First-principles data

LAK on r²SCAN geometries predicts that an In atom (neighbours O at 2.02, 2.03, 2.08 and 2.12 Å; nearest metal Zn at 3.18 Å; 5.23 Å from the defect) at an O vacancy (charge +1; the missing O was bonded to 2 In and 1 Ga; nearest metals Ga at 1.8 Å, In at 2.0 Å, In at 2.5 Å, Ga at 3.5 Å and In at 3.5 Å) in amorphous InGaZnO4 (cooled at 270 K/ps) (remark: a learned potential made the glass; this form is never the stable one in HSE06) has a spin-up minus spin-down s-electron count in the atomic PAW sphere of 0.002 electrons, a np↑ − np↓ within the atomic PAW sphere of 0.002 electrons and a net spin of d character in the atom's projector augmented-wave sphere of 0.001 electrons.

LAK on r²SCAN geometries predicts that an H atom (neighbours Ga at 2.04 Å (which has 4 O); nearest O at 2.29 and 2.36 Å) with the most spin in its sphere at interstitial H (charge 0; as H on metal; nearest metals Ga at 2.0 Å, Ga at 2.7 Å, Ga at 2.8 Å, Ga at 3.0 Å and Ga at 3.1 Å) in amorphous ternary oxide containing indium and gallium in a mole ratio of 1 to 2 (remark: a learned potential made the glass; this form is never the stable one in HSE06) has a spin-up minus spin-down s-electron count in the atomic PAW sphere of 0.335 electrons.

LAK on r²SCAN geometries predicts that an O atom (neighbours Ga at 1.86 Å (which has 4 O), Ga at 1.88 Å (4 O), Zn at 2.12 Å (5 O); H at 2.27 Å; 2.27 Å from the defect) at interstitial H (charge 0; as H on metal; nearest metals Zn at 1.8 Å, Zn at 1.9 Å, Ga at 2.5 Å, Ga at 3.2 Å and Zn at 3.5 Å) in amorphous ternary oxide containing gallium and zinc in a mole ratio of 1 to 1 (remark: a learned potential made the glass; the structure isn't a minimum in HSE06; this form is never the stable one in HSE06) has a spin-up minus spin-down s-electron count in the atomic PAW sphere of 0.003 electrons and a np↑ − np↓ within the atomic PAW sphere of 0.086 electrons.

LAK on r²SCAN geometries gives an H atom (neighbours Zn at 1.76 Å (which has 4 O), Zn at 1.83 Å (4 O); nearest O at 2.39 and 2.43 Å) with the most spin in its sphere at interstitial H (charge 0; as H on metal; nearest metals Zn at 1.8 Å, Zn at 1.8 Å, In at 2.9 Å, In at 3.0 Å and Zn at 3.2 Å) in amorphous ternary oxide containing indium and zinc in a mole ratio of 1 to 1 (remark: a learned potential made the glass; the structure isn't a minimum in HSE06; this form is never the stable one in HSE06) a spin-up minus spin-down s-electron count in the atomic PAW sphere of 0.189 electrons.